Computed values

When Na₃ClI₂ [Imm2] is calculated with GGA-PBEsol, the effective mass of electrons is 0.38 mₑ. When SiGeO₄ [I-4] (+5.4% shear strain between [100] and [001]) is calculated with GLLB-SC, the effective mass of electrons is 0.61 mₑ. We ran vdW-DF-C09 on Ca₂SiS₄ [P2₁/m] and found that its effective mass of electrons is 0.63 mₑ. When MgPb₃S₃Se [R3m] is calculated with r²SCAN, the effective mass of electrons is 0.28 mₑ. We ran HSE06 on Rb₄CdAs₂ [R-3m] and found that its effective mass of electrons is 0.25 mₑ. We ran GGA-PBEsol on Mg₂HgS₂Te [Cmc2₁] and found that its effective mass of electrons is 0.18 mₑ. When SeO2 [Pmc21] (-2% biaxial strain in the (010) plane) is calculated with r2SCAN+D3(BJ), the effective mass of electrons is 1.47 mₑ. When C₂H₆Zn [P2₁/c] is calculated with r2SCAN+D3(BJ), the effective mass of electrons is 0.82 mₑ. We ran r²SCAN on MoMnCl₅ [C2/c] and found that its effective mass of electrons is 1.24 mₑ. When As₄Te₃S₃ [Cm] (+2.4% biaxial strain in the (001) plane, other dimensions held) is calculated with HSE06+D3 (remark: doubtful), the effective mass of electrons is 0.28 mₑ. We ran GLLB-SC on PbCd₂SeTe₂ [Cm] and found that its effective mass of electrons is 0.35 mₑ. We ran r2SCAN+rVV10 on MgZn₂Cl₆ [C2/m] and found that its effective mass of electrons is 0.45 mₑ. We ran MS2 on SrAlGeH [P3m1] (+1% biaxial strain in the (10-10) plane) and found that its effective mass of electrons is 0.27 mₑ. When LaAsO₃ [R3m] is calculated with LDA (remark: doubtful: it relaxed to a cell whose proportions differ from the given one's by over 8%), the effective mass of electrons is 1.03 mₑ. Measurements on unstrained CdS (wurtzite, P63mc) find an electron mass of 0.21 m_e (300 K). We ran HSE06 on hexagonal CdS (+1% uniaxial strain along [1-100]) and found that its effective mass of electrons is 0.17 mₑ. When C5H3IN2O2 [P1] (at 4 GPa) is calculated with vdW-DF-cx (remark: doubtful), the effective mass of electrons is 2.17 mₑ. When C4H10N2O4 [Pccn] (-2% biaxial strain in the (010) plane) is calculated with r2SCAN+D3(BJ)-ATM, the effective mass of electrons is 3.11 mₑ. We ran rSCAN on a 2D sheet of BiOI (+1.5% biaxial strain in its plane) and found that its effective mass of electrons is 0.19 mₑ. We ran rVV10 on C₂₆H₈F₄N₄S₂ [P2₁/c] (at 0.5 GPa) (remark: doubtful: the gap is so narrow that the bands may be inverted) and found that its effective mass of electrons is 1.69 mₑ. We ran r²SCAN on α-Bi₂O₃ (-2% uniaxial strain along [100]) (remark: doubtful) and found that its effective mass of electrons is 0.56 mₑ. When C₅H₅Cl₃Ti [P2₁/m] (at 2 GPa) is calculated with r2SCAN+D3(BJ) (remark: doubtful), the effective mass of electrons is 3.51 mₑ. We ran r²SCAN on LuBiO₄ [I4₁/a] and found that its effective mass of electrons is 0.30 mₑ. We ran GGA-PBEsol on SrV2O5 [Pmmn] (remark: doubtful) and found that its effective mass of electrons is 1.75 mₑ. We ran r2SCAN+D3(BJ)-ATM on C₄H₁₀N₄Se₂ [P-1] (at 4 GPa) and found that its effective mass of electrons is 1.93 mₑ.